Calculated properties

Ag2MnSiS3Se in Cm was studied in HLE16, where its net moment equals 0.62 μB/atom.
Within r²SCAN, RuAlO4 in #14 is found to have a net moment of 0.46 μB/atom.
V3GeS8 in #71 was studied in HSE06, where its net moment equals 0.25 μB/atom.
Within LDA, ZrVS4 in #8 is found to have a net moment of 0.17 μB/atom.
inverse Heusler Co2NiGa was studied in r2SCAN+rVV10, where its net moment equals 0.99 μB/atom.
VFeCoIn in #216 was studied in TASK (remark: not the ground state; doubtful), where its net moment equals 0.54 μB/atom.
Ir5Co in #123 was studied in HISS, where its net moment equals 0.40 μB/atom.
Within r²SCAN, Mo2Ru3Ni in #187 is found to have a net moment of 0.13 μB/atom.